We ran PET-OMAD-S (machine-learned potential) on NaBiHf2O6 (P4/mmm) and found that its volume is 13.4 Å3/atom.